Calculated properties

| formula | case | method | remark | minimum Mo(ads)-Mo(surf) bond distance [Å] | nearest surface Mo distance from adsorbate C [Å] | nearest surface Mo distance from adsorbate H [Å] | longest C–C bond in the adsorbed species [Å] | longest intra-adsorbate Mo-C bond length [Å] | longest intra-adsorbate Mo-H bond length [Å] |
|---|---|---|---|---|---|---|---|---|---|
| MoH2(EtCp)2 adsorbed on Mo(110) precovered with 1.7 (EtCp) per nm² | surface cell area 1.75 nm² | rev-vdW-DF2 | an adsorbate's ring lies on the surface, and has nearly left its metal | 2.66 | 2.14 | 1.89 | 1.54 | 2.37 | 1.86 |